Computed values

Compound & Space group & Case & Theory & Remark & Result \\
\hline
GdLaO$_{3}$ & P3m1, no. 156 & - & DFT-PBEsol & - & hole effective mass (harmonic mean over directions) 1.259 m_0; max. atomic spin moment m$_{s}$ 6.779 μ_B \\
Mg$_{3}$Al$_{2}$O$_{6}$ & R3m, no. 160 & - & DFT-PBEsol & - & hole effective mass (harmonic mean over directions) 2.788 m_0; Hill-averaged shear modulus G$_{H}$ 55.11 GPa; Young's modulus (Voigt–Reuss–Hill average) 148.4 GPa; c$_{11}$ 241.3 GPa; c$_{12}$ 150.5 GPa \\
Ga4SeS3 & P-3m1 & P-3m1 order with 17% unlike pairs & PBE+D3(BJ) & - & hole effective mass (harmonic mean over directions) 0.360 m_0; relative energy vs. P3m1 ordering 0.102 meV atom⁻¹ \\
Be$_{2}$ZnH$_{6}$ & C222, no. 21 & - & DFT-PBEsol & - & hole effective mass (harmonic mean over directions) 0.977 m_0 \\
NiZnTi$_{2}$O$_{6}$ & R3, no. 146 & -1% uniaxial strain along [1-100] & WC & doubtful & hole effective mass (harmonic mean over directions) 4.553 m_0 \\
GaScO$_{3}$ & R32, no. 155 & - & RPBE & doubtful & hole effective mass (harmonic mean over directions) 1.397 m_0 \\
Li$_{4}$MoCrO$_{8}$ & Amm2, no. 38 & - & DFT-PBEsol & - & hole effective mass (harmonic mean over directions) 2.514 m_0 \\
β-disodium disulfide & - & +1% biaxial strain in the (0001) plane & DFT-PBEsol & doubtful & hole effective mass (harmonic mean over directions) 0.908 m_0 \\
GaY$_{2}$N$_{3}$ & P3m1, no. 156 & - & DFT-PBE & - & hole effective mass (harmonic mean over directions) 2.334 m_0 \\
Pb$_{5}$SnS$_{4}$Se$_{2}$ & C2/m, no. 12 & +3% uniaxial strain along [010], other dimensions held & DFT (r2SCAN) & - & hole effective mass (harmonic mean over directions) 0.158 m_0 \\
Ba$_{2}$SbTaO$_{6}$ & R$\bar{3}$, no. 148 & - & DFT (r2SCAN) & doubtful & hole effective mass (harmonic mean over directions) 0.338 m_0 \\
Rb$_{3}$TiF$_{7}$ & P4/mbm, no. 127 & -0.5% uniaxial strain along [100] & DFT-PBE & doubtful: the differences between the cells may be largely numerical noise or rounding & hole effective mass (harmonic mean over directions) 5.023 m_0 \\
ordered Sn$_{0.25}$Si$_{0.75}$O$_{2}$ & C2/m, no. 12 & - & DFT (LDA) & - & hole effective mass (harmonic mean over directions) 1.296 m_0 \\
ordered Hg$_{0.2}$Zn$_{0.8}$Se$_{0.8}$Te$_{0.2}$ & Imm2, no. 44 & -1.2% biaxial strain in the (001) plane & DFT (r2SCAN) & - & hole effective mass (harmonic mean over directions) 0.212 m_0 \\
ordered In$_{0.25}$Ga$_{0.75}$S & P3m1, no. 156 & - & rev-vdW-DF2 & - & hole effective mass (harmonic mean over directions) 0.344 m_0 \\
ordered Cd$_{0.5}$Hg$_{0.5}$Br$_{2}$ & P$\bar{4}$m2, no. 115 & - & DFT (r2SCAN) & - & hole effective mass (harmonic mean over directions) 0.811 m_0 \\